First-principles data

Formula & Space group & Method & Result \\
\hline
PbRa$_{2}$TeO$_{6}$ & Fm$\bar{3}$m & r²SCAN & principal component of the electric field gradient at the radium site 0.00 ×10²¹ V/m²; principal component of the electric field gradient at the lead site 0.00 ×10²¹ V/m²; principal component of the electric field gradient at the tellurium site 0.00 ×10²¹ V/m²; principal component of the electric field gradient at the oxygen site 11.2 ×10²¹ V/m²; oxygen electric field gradient (EFG) asymmetry parameter 0.00; magnitude of the O quadrupole coupling constant 6.91 MHz \\
Sc5Fe2Au & I4/mcm & r²SCAN & absolute value of the spin moment μ$_{S}$ at the Sc site (SOC included) 0.31 μ_B; absolute value of the spin moment μ$_{S}$ at the Fe site (SOC included) 2.22 μ_B; total m$_{s}$ (with SOC) 1.55 μB per formula unit \\
RbSi$_{2}$BO$_{6}$ & P2$_{1}$2$_{1}$2$_{1}$ & r²SCAN & shortest B–O distance 1.47 Å; shortest Si–O distance 1.59 Å; shortest Rb–O distance 2.80 Å \\
ZnNi$_{4}$La$_{2}$Si$_{3}$ & P$\bar{4}$m2 & r²SCAN & real part ε$_{1}$ of the complex permittivity for 633 nm light -2.2; imaginary part of the dielectric function at 633 nm 18 \\
Sn$_{2}$Ni$_{2}$Ca & P4/nmm & r²SCAN & DOS(E$_{F}$) (with SOC) 0.53 per eV per atom \\
RhFe$_{2}$Ti & F$\bar{4}$3m & r²SCAN & 3d-projected local density of states at the Fermi level per eV per titanium atom 0.43; 3d-projected local density of states at the Fermi level per eV per iron atom 0.19; 4d-projected local density of states at the Fermi level per eV per rhodium atom 0.16 \\
La2Ag3Zn & Cm & r²SCAN & second-order elastic constant C$_{11}$ 76.9 GPa; second-order elastic constant C$_{12}$ 52.8 GPa; second-order elastic constant C$_{13}$ 43.7 GPa; second-order elastic constant C$_{22}$ 105 GPa; second-order elastic constant C$_{23}$ 51.3 GPa; second-order elastic constant C$_{33}$ 73.1 GPa \\
CsH$_{2}$BrF$_{8}$ & C2/m & r2SCAN shifted to the HSE06 gap & direct absorption onset at α = 1 μm⁻¹ 5.04 eV; theoretical absorption onset relative to the band gap 0.07 eV; direct absorption onset at α = 10 μm⁻¹ 5.04 eV; direct absorption coefficient at 589 nm 0.00 per μm; ideal solar conversion efficiency of a 0.5 micron thick PV cell without phonon-assisted absorption 0.0 % \\
PtMg$_{3}$Ba & Pm$\bar{3}$m & r²SCAN & V/N 27.3 Å^3/atom \\
Ag3Sc3ZrTe8 & R-3m & r2SCAN+rVV10 & shortest Sc–Te distance 2.93 Å; shortest Zr–Te distance 2.94 Å; shortest Ag–Te distance 3.00 Å \\
VK$_{4}$P$_{2}$S$_{9}$ & Pna2$_{1}$ & r2SCAN+rVV10 & total magnetic moment per atom 0.06 μB/atom \\
MnSeO4·5H2O & P-1 & r2SCAN+U+rVV10 & pressure derivative of the band gap -72.6 meV/GPa; theoretical band gap volume deformation potential 2.47 eV; theoretical V(∂E$_{g}$^dir/∂V) 2.46 eV; slope of ln(magnetic moment) vs. ln(volume) 0.00; B 34.0 GPa \\